DFT results

When monoclinic SrNiSi₂O₆ [No. 15] (on the lattice of CaNiSi2O6) is calculated with GGA-PBE (remark: doubtful), the electron effective mass m* is 2.64 m₀. When tetragonal Sr₂CaHf₃O₉ [No. 123] (at 4.5 GPa) is calculated with r²SCAN, the electron effective mass m* is 0.48 m₀. We ran GGA-PBEsol on triclinic Li₄TeO₅ [No. 2] and found that its electron effective mass m* is 0.65 m₀. When GeSc4Te7 [P-3m1] is calculated with vdW-DF-cx, the electron effective mass m* is 0.63 m₀. When K2AgBi [Cmcm] (+0.75% uniaxial strain along [100]) is calculated with GGA-PBE, the electron effective mass m* is 0.16 m₀. As measured, Si3N4 (amorphous) has an electron mass of 0.5 m_e (film, approximate value). We ran GGA-PBEsol on alpha-Si₃N₄ (+1% biaxial strain in the (0001) plane, other dimensions held) and found that its electron effective mass m* is 0.71 m₀. When rhombohedral CdZnTe₂ [No. 160] (-3.6% biaxial strain in the (0001) plane) is calculated with revTPSS, the electron effective mass m* is 0.08 m₀. When tetragonal YSc₂InN₄ [No. 139] (+4.5% shear strain between [110] and [001]) is calculated with r²SCAN, the electron effective mass m* is 0.36 m₀. We ran GGA-PBE on orthorhombic ScTaO₄ [No. 36] and found that its electron effective mass m* is 2.28 m₀. We ran r²SCAN on tetragonal SrZrN₂ [No. 129] (at 20 GPa) (remark: doubtful) and found that its electron effective mass m* is 0.31 m₀. We ran PBE+D3(BJ) on orthorhombic Mo₃WS₈ [No. 25] (-0.8% biaxial strain in the (010) plane) (remark: doubtful) and found that its electron effective mass m* is 0.66 m₀. We ran GGA-PBE on GeSiO4 [Imm2] and found that its electron effective mass m* is 0.59 m₀. When trigonal HfSn₄S₈Se₂ [No. 156] is calculated with PBE+D3(BJ), the electron effective mass m* is 0.49 m₀. When tetragonal Pb₂HfSnO₆ [No. 123] is calculated with GGA-PBEsol, the electron effective mass m* is 0.28 m₀. Experiment gives TiO2 (anatase, I41/amd) an electron mass of 1 m_e (single crystal). When trigonal TiO₂ [No. 154] is calculated with mBJ, the electron effective mass m* is 1.30 m₀. We ran PBE+D3(BJ) on orthorhombic Si₂GeO₆ [No. 21] and found that its electron effective mass m* is 0.54 m₀.